Computed values

compound; system; method; remark; result
otherwise H-passivated (110) surface of Si; band of the Ge-H stretch of GeH3 bonded to Si (4 modes per cell) at the reacting site after the step Ge2H6(g) → GeH3* + GeH3* (at two top atoms that face each other across a trough (bare Si and bare Si)), 1.3 nm² cell; r²SCAN+rVV10; the product may have lower forms; "harmonic wavenumber of the lowest mode in the band 2120 cm⁻¹; highest harmonic normal-mode frequency within the band 2155 cm⁻¹; vibrational wavenumber (harmonic, probing field normal to the surface) 2129 cm⁻¹; harmonic vibrational frequency (E ∥ surface) 2136 cm⁻¹"
amorphous SiO2 surface with 4.1 OH groups per nm²; band of the antisymmetric C-H stretch of CH3 bonded to Si (4 modes per cell) at the reacting site after the step O-H* + SiMe3(NEt2) → O-SiMe2(NEt2)* + CH4, 1.5 nm² cell; r²SCAN+rVV10; "such values missed their lab check in r2SCAN+rVV10; one small patch, and a learned potential made the glass; the product may have lower forms"; "harmonic wavenumber of the lowest mode in the band 3090 cm⁻¹; highest harmonic normal-mode frequency within the band 3126 cm⁻¹; vibrational wavenumber (harmonic, probing field normal to the surface) 3109 cm⁻¹; harmonic vibrational frequency (E ∥ surface) 3097 cm⁻¹"
clean Ir(111); "band of the C-H stretch of CH bonded to two C and Ir (the higher in wavenumber of 2 such; 4 modes per cell) at the reacting site before the step C5H5* + H* → CpH (earlier: CpH dissociates at a bond to H), 1.0 nm² cell"; r²SCAN+rVV10; such values missed their lab check in r2SCAN+rVV10; "harmonic wavenumber of the lowest mode in the band 3159 cm⁻¹; highest harmonic normal-mode frequency within the band 3192 cm⁻¹"
clean Ru(0001); band of the umbrella of CH3 bonded to Ru and Si (2 modes per cell) at the reacting site before the step SiMe3* → SiMe2* + Me* (earlier: SiMe3(NMe2) dissociates at its bond to NMe2), 1.0 nm² cell; r²SCAN+rVV10; such values missed their lab check in r2SCAN+rVV10; "harmonic wavenumber of the lowest mode in the band 1287 cm⁻¹; highest harmonic normal-mode frequency within the band 1302 cm⁻¹"
amorphous InGaZnO4 surface with 6.9 OH groups per nm²; band of the antisymmetric deformation of CH3 bonded to Al (4 modes per cell) at the reacting site after the step O-H* + AlMe3 → O-AlMe2* + CH4, 1.2 nm² cell; r²SCAN+rVV10; "such values missed their lab check in r2SCAN+rVV10; one small patch, and a learned potential made the glass; the product may have lower forms"; "harmonic wavenumber of the lowest mode in the band 1433 cm⁻¹; highest harmonic normal-mode frequency within the band 1459 cm⁻¹"